{"formula": "SrSnS3", "sg": "Pnma", "xc": "r2SCAN", "linear pressure coefficient of E_g [meV/GPa]": -16.3, "calculated band gap volume deformation potential [eV]": 0.90, "bulk modulus (K) [GPa]": 55.4}
{"formula": "TaIr₂Cu", "sg": "I4/mmm, tetragonal", "xc": "r2SCAN", "mean atoms-in-molecules (AIM) charge on Ta [e]": 1.70, "mean atoms-in-molecules (AIM) charge on Ir [e]": -0.92, "mean atoms-in-molecules (AIM) charge on Cu [e]": 0.14}